Task: estimate the PBEsol result for KCaBiI6 (P312).
Answer: volume 45 Å³ per atom

Task: estimate the SOGGA result for Sn2SiN4 (Imma).
Answer: volume 11 Å³ per atom

Task: estimate the rSCAN result for ordered Sr0.75Ca0.25O (Pm-3m).
Answer: volume 16 Å³ per atom

Task: estimate the HSE06 result for Cu4Mg2SiGeSe7S (Pm).
Answer: volume 22 Å³ per atom

Q: What does r2SCAN give for Sc2LiAl2 (P4/mbm)?
A: The volume is 20 Å³ per atom.

Task: estimate the r2SCAN+D3(BJ)-ATM result for KInGe2O6 (C2/c).
Answer: volume 13 Å³ per atom

Task: estimate the PET-OMat-S (machine-learned potential) result for Pd2Au3CuSn6 (P-3m1).
Answer: volume 22 Å³ per atom

Task: estimate the EAM (force field) result for FeCo5Ni2 (I4/mmm).
Answer: volume 11 Å³ per atom

Task: estimate the PBEsol result for AgAuCd4Ga2O8 (C2).
Answer: volume 15 Å³ per atom

Task: estimate the r2SCAN result for Ti6AuAs2 (P-62m).
Answer: volume 17 Å³ per atom

Q: What does HSE12 give for Mg3Te2Se (Immm)?
A: The volume is 24 Å³ per atom.

Task: estimate the MACE-MPA-0 (machine-learned potential) result for Sc4SiPS2 (I-4m2).
Answer: volume 19 Å³ per atom